First-principles data

1. La6SiSe3S2 (space group C2/m, monoclinic): r2SCAN+rVV10 intraband plasma frequency 3.35 eV, root-mean-square Fermi velocity 5.27 ×10⁵ m/s, bulk resistivity × electron mean free path 24.4 ×10⁻¹⁶ Ω m², plasma frequency along the direction where it is lowest 2.90 eV, ωp,max 3.71 eV, ρλ product along the best axis 20.6 ×10⁻¹⁶ Ω m²
2. Ba3Sc2O6 (space group I4/mmm, tetragonal): GW (G₀W₀@r2SCAN) calculated smallest valence-to-conduction band separation at the same k-point 3.80 eV, Z factor at the valence band edge 0.75, quasiparticle weight at the conduction band minimum 0.83, bandgap calculated with spin–orbit coupling (SOC) 3.80 eV, calculated lowest direct bandgap including spin-orbit interaction 3.80 eV
3. Np(SeO3)2 (neptunium(IV) selenite) (space group P21/c, monoclinic): r2SCAN meta-GGA energy above the hull (EAH) 0.0 meV per atom, cohesive energy per atom 4.71 eV atom⁻¹, ρ 6.13 g/cm3, energy of formation including the spin-orbit interaction -1.768 eV atom⁻¹
4. Zn4Mn5Te3O18 (space group C2/c, monoclinic): r2SCAN+U shifted to the HSE06 gap calculated absorption edge offset above Eg 0.71 eV, E_onset (direct absorption, α = 10/μm) 3.95 eV, direct-transition absorption coefficient α(589 nm) 0.27 per μm, limiting efficiency of a 0.5-micrometre-thick solar cell based on the direct absorption spectrum 10.6 %
5. ZnAl (space group Cm, monoclinic): r2SCAN meta-GGA mean atomic volume 15.3 Å^3/atom
6. Cs2RbInSb2 (space group Ibam, orthorhombic): r2SCAN+rVV10 formation energy -0.61 eV atom⁻¹
7. Rh2SnP (space group Pmmn, orthorhombic): r2SCAN meta-GGA per-atom electron population of the occupied Rh(4d) states 8.2, occupied Rh 4d band center relative to the Fermi level -3.43 eV, per-atom electron population of the occupied Sn(5s) states 1.4, occupied Sn 5s band center relative to the Fermi level -7.98 eV, per-atom electron population of the occupied Sn(5p) states 2.5, occupied Sn 5p band center relative to the Fermi level -3.71 eV
8. MnCo2 (space group P-3m1): r2SCAN meta-GGA NN Co–Co separation 2.43 angstrom, NN Mn–Co separation 2.49 angstrom
9. BaLa2WO7 (space group P21/c, monoclinic): r2SCAN meta-GGA per-atom electron population of the occupied W(5d) states 3.0, W 5d-band center vs. VBM (occupied states) -4.03 eV, per-atom electron population of the occupied O(2p) states 4.9, O 2p-band center vs. VBM (occupied states) -1.85 eV
10. LuPuSe2 (space group R-3m, rhombohedral): HSE06 hybrid DFT calculated VBM–CBM gap 0.00 eV
11. Hf4AlP (space group P4/mcc): r2SCAN meta-GGA imaginary part of the interband dielectric function at 0.5 eV 58, imaginary part of the interband dielectric function at 0.75 eV 36, imaginary part of the interband dielectric function at 1 eV 32, imaginary part of the interband dielectric function at 1.25 eV 28, imaginary part of the interband dielectric function at 1.5 eV 21, imaginary part of the interband dielectric function at 2 eV 20
12. In2Nb6VCl18 (space group R-3, rhombohedral): r2SCAN+U energy above the hull (EAH) 9 meV per atom, ρ 3.97 g/cm3
13. KAm2Cl6 (space group P-31m): HSE06 hybrid DFT calculated VBM–CBM gap 0.00 eV
14. GdS2 (space group P21/c): r2SCAN shifted to the HSE06 gap n∞ 2.89, electronic dielectric constant 8.35, 589 nm refractive index 3.28, birefringence in the long-wavelength limit 0.415, Δn at 589 nm 0.768, E_onset (direct absorption, α = 1/μm) 2.30 eV
15. Y4Pd12P (space group Im-3m, cubic): r2SCAN meta-GGA shear modulus 38.5 GPa, Young's modulus 106 GPa, Poisson ratio 0.38, ρ 9.47 g/cm3, bulk modulus B 142 GPa, universal anisotropic index 0.01
16. CaLaCo (space group C2/m, monoclinic): r2SCAN+rVV10 avg. Bader vol. (Ca) 21.7 Å^3, avg. Bader vol. (La) 40.3 Å^3, avg. Bader vol. (Co) 25.0 Å^3
17. Cu5(SeO3)4Cl2 (space group P21/c): r2SCAN meta-GGA energy above the hull (EAH) 0.0 meV per atom, cohesive energy per atom 3.67 eV atom⁻¹, ρ 4.33 g/cm3
18. Sr3H5At (space group Cmcm): r2SCAN meta-GGA conduction-band effective mass 0.58 m0
19. Tc2O7 (technetium heptoxide) (space group Pbca, orthorhombic): r2SCAN+rVV10 energy above the hull (EAH) 0.0 meV per atom, cohesive energy per atom 5.08 eV atom⁻¹, ρ 3.91 g/cm3 [experimental value: density = 3.5 g/cm³]
20. Bi2OSF2 (space group Pmc21): r2SCAN+rVV10 electron density-of-states effective mass 1.9 m0, effective density of states in the conduction band at room temperature 6.6e+19 cm^-3, CB1–CB2 separation 0.00 eV, effective mass of holes 1.6 m0, effective hole mass for density of states calculations 2.8 m0, effective density of states at the valence band edge at room temperature 1.2e+20 cm^-3
21. K5AgSb2 (space group R-3m): HSE06 hybrid DFT calculated smallest valence-to-conduction band separation at the same k-point 1.61 eV, bandgap calculated with spin–orbit coupling (SOC) 1.27 eV, calculated lowest direct bandgap including spin-orbit interaction 1.45 eV
22. VRu (space group Pmma, orthorhombic): r2SCAN meta-GGA per-atom electron population of the occupied V(3d) states 3.8, occupied V 3d band center relative to the Fermi level -2.51 eV, per-atom electron population of the occupied Ru(4d) states 7.3, occupied Ru 4d band center relative to the Fermi level -3.18 eV
23. Mg4AuSn2 (space group Cmmm, orthorhombic): r2SCAN meta-GGA intraband plasma frequency 5.56 eV, root-mean-square Fermi velocity 8.49 ×10⁵ m/s, bulk resistivity × electron mean free path 14.4 ×10⁻¹⁶ Ω m², plasma frequency along the direction where it is lowest 4.91 eV, ωp,max 6.55 eV, ρλ product along the best axis 11.4 ×10⁻¹⁶ Ω m²
24. PrSc3S6 (space group P21/m): r2SCAN meta-GGA NN Sc–S separation 2.51 angstrom, NN Pr–S separation 2.89 angstrom
25. La7Co2Zn2 (space group Cmmm, orthorhombic): r2SCAN meta-GGA electric field gradient (EFG) Vzz at cobalt nuclei -4.70 ×10²¹ V/m², EFG asymmetry parameter η at the Co site 0.51, magnitude of the Co quadrupole coupling constant 47.7 MHz, highest zero-field quadrupole resonance frequency of the Co nuclei 9.95 MHz, electric field gradient (EFG) Vzz at zinc nuclei 2.30 ×10²¹ V/m², EFG asymmetry parameter η at the Zn site 0.01
26. Li2LaPrO2Te2 (space group P4mm, tetragonal): r2SCAN meta-GGA (remark: 4f levels left out) energy above the hull (EAH) 3 meV per atom, ρ 5.61 g/cm3, energy of formation including the spin-orbit interaction -2.447 eV atom⁻¹
27. PrCuCd (space group P-62m, hexagonal): r2SCAN meta-GGA real part of the dielectric function at 633 nm -1.6, ε2 at 633 nm 20
28. MgCrP2O7 (space group P-1, triclinic): HSE06 hybrid DFT calculated VBM–CBM gap 4.31 eV
29. VPd6Ag3 (space group P21/m, monoclinic): r2SCAN meta-GGA density of states at the Fermi energy 0.67 per eV per atom
30. Ba2Au3Sn4Bi (space group P-4m2, tetragonal): r2SCAN meta-GGA intraband plasma frequency 3.27 eV, root-mean-square Fermi velocity 6.23 ×10⁵ m/s, bulk resistivity × electron mean free path 31.0 ×10⁻¹⁶ Ω m², plasma frequency along the direction where it is lowest 1.70 eV, ωp,max 3.82 eV, ρλ product along the best axis 23.2 ×10⁻¹⁶ Ω m²
31. Pb2CeCrO6 (space group P21/c): r2SCAN+U per-atom electron population of the occupied Pb(6s) states 1.8, Pb 6s-band center vs. VBM (occupied states) -6.21 eV, per-atom electron population of the occupied Pb(6p) states 0.9, Pb 6p-band center vs. VBM (occupied states) -3.35 eV, per-atom electron population of the occupied Ce(5d) states 1.5, Ce 5d-band center vs. VBM (occupied states) -4.04 eV
32. NiV4S8 (space group P63/mmc, hexagonal): r2SCAN meta-GGA NN V–S separation 2.34 angstrom, NN Ni–S separation 2.38 angstrom